We ran optB86b-vdW on NbW4Mo (Amm2) and found that its density of states within about 0.4 eV of the Fermi level is 0.462 states/eV per atom.
When Ca2 Ni1 Rh3 (R-3m, No. 166) (+1% uniaxial deformation along [1-100]) is calculated with WC, the density of states within about 0.2 eV of the Fermi level is 0.918 states/eV per atom.
When Ta4 W5 (P-3m1, No. 164) is calculated with r2SCAN+SOC, the volume is 16.7 Å³ per atom.
When Ag1 Hf1 Zr1 (P4/nmm, No. 129) is calculated with WC, the density of states within about 0.2 eV of the Fermi level is 0.963 states/eV per atom.
We ran DFT (PBEsol) on ordered TiPTe0.5Se0.5 (Imm2, No. 44) (cell parameters taken from Zr2P2TeSe) (remark: without LO-TO splitting) and found that its highest zone-center phonon frequency is 373 cm⁻¹.
When In3 Sr1 (R-3m, No. 166) is calculated with vdW-DF-cx (remark: doubtful: it relaxed to a cell whose proportions differ from the given one's by over 8%), the lowest optical phonon at the zone centre (negative if imaginary) is 57.89 cm⁻¹.
We ran DFT (r2SCAN) on Cu1 Ni1 P2 Sr2 (P-6m2, No. 187) and found that its resistivity at 300 K is 22.2 μΩ cm.
We ran BEEF-vdW on Cd1 Cu2 S2 Si1 Te2 (C2, No. 5) and found that its hole mass (harmonic mean over directions) is 0.244 m_e, its shear modulus (Hill average) is 22.65 GPa, its Young's modulus (Hill average) is 59.48 GPa, its Poisson's ratio (Hill average) is 0.313 and its longitudinal speed of sound in a polycrystal is 4.080 km/s.
We ran DFT (PBEsol) on Cu4 Li1 Y1 (F-43m, No. 216) and found that its Poisson's ratio (Hill average) is 0.353, its longitudinal speed of sound in a polycrystal is 4.606 km/s, its transverse speed of sound in a polycrystal is 2.197 km/s and its elastic Debye temperature is 301.4 K.
We ran SevenNet-0+D3(BJ) (machine-learned potential) on Ba1 Be1 O4 Si1 (Cm, No. 8) and found that its volume is 13.8 Å³ per atom.
We ran MS-B86bl on Ba3 S6 Ti2 (I4/mmm, No. 139) and found that its net magnetic moment is 0.08 μB per atom.
When Pt1 Sr2 Zn1 (P4/mmm, No. 123) is calculated with hybrid DFT (HSE06) (remark: doubtful), the mean Fermi velocity is 5.897 10⁵ m/s.
We ran DFT (PBEsol) on SnTiGe2Te2 (P4mm) (+1.2% uniaxial strain along [001]) and found that its lowest optical phonon at the zone centre (negative if imaginary) is 37.72 cm⁻¹.
We ran DFT (PBEsol) on YScIn2N4 (P4/mmm) (+3.6% biaxial strain in the (001) plane) and found that its energy relative to the unstrained cell is 29.72 meV/atom and its mean in-plane stress, positive in tension is 9.535 GPa.
We ran DFT (r2SCAN) on BaSr5Se2Te4 (C2/m) and found that its static dielectric constant is 11.1.
We ran DFT (PBEsol) on B2 Sc1 W1 (Amm2, No. 38) (remark: without LO-TO splitting) and found that its highest zone-center phonon frequency is 736 cm⁻¹.
We ran PET-MAD-S 1.6 (machine-learned potential) on Cd2Pb2BiAs3 (C2) and found that its lowest optical phonon at the zone centre (negative if imaginary) is 31.19 cm⁻¹.
When Ba1 Ge1 O3 (R-3, No. 148) (+1% biaxial strain parallel to (11-20)) is calculated with HISS, the calculated smallest direct gap is 6.178 eV.
We ran HSE03 on Ba2PbSrO4 (P4/mmm) and found that its calculated band gap is 2.29 eV.
We ran MS-PBEl on Ag1 Cu1 In1 Pd1 (P4mm, No. 99) and found that its density of states within about 0.2 eV of the Fermi level is 0.326 states/eV per atom and its mean Fermi velocity is 8.617 10⁵ m/s.
When Sn2CN4 (Aea2) is calculated with DFT (PBEsol), the volume is 19.0 Å³ per atom.
When C1 Nb1 V1 (P4/nmm, No. 129) is calculated with mBEEF, the density of states within about 0.2 eV of the Fermi level is 0.394 states/eV per atom.
We ran HSEsol on C1 In2 Ni6 (Fm-3m, No. 225) and found that its density of states within about 0.2 eV of the Fermi level is 0.445 states/eV per atom.
We ran DFT (PBEsol) on Hf1 Li1 Pt1 Tl1 (F-43m, No. 216) and found that its formation energy is -0.56 eV per atom.
We ran hybrid DFT (HSE06) on Au1 Sn2 (Pnnm, No. 58) and found that its lowest optical phonon at the zone centre (negative if imaginary) is 46.96 cm⁻¹.
We ran DFT (r2SCAN) on ordered Sc0.2In0.6Ga0.2N (R3m, No. 160) and found that its hole mass (harmonic mean over directions) is 0.566 m_e.
We ran DFT (r2SCAN) on ordered Ca3In0.5Ga0.5O (Fm-3m, No. 225) and found that its volume is 22.3 Å³ per atom.
We ran SevenNet-l3i5 (machine-learned potential) on Cl2 Cs2 F2 Pb1 (I4/mmm, No. 139) and found that its shear modulus (Hill average) is 10.78 GPa, its Young's modulus (Hill average) is 27.44 GPa, its elastic constant C11 is 45.86 GPa, its elastic constant C12 is 17.86 GPa, its elastic constant C13 is 6.42 GPa and its elastic constant C33 is 33.07 GPa.
When L12 Pt3In (Pm-3m, No. 221) (+2.25% uniaxial deformation along [111]) is calculated with rev-vdW-DF2, the density of states within about 0.2 eV of the Fermi level is 0.787 states/eV per atom, the mean Fermi velocity is 3.834 10⁵ m/s, the energy relative to the unstrained cell is 5.604 meV/atom and the uniaxial stress, positive in tension is 4.909 GPa.
When N3 Nb2 Ta1 (R32, No. 155) is calculated with DFT (LDA), the volume is 10.4 Å³ per atom.
We ran DFT (PBEsol) on In1 N2 Zn1 Zr4 (P-6m2, No. 187) and found that its bulk modulus is 141 GPa.
We ran DFT (PBEsol) on Ir3 Na3 S1 Se5 (Cm, No. 8) (remark: doubtful) and found that its static dielectric constant is 16.0.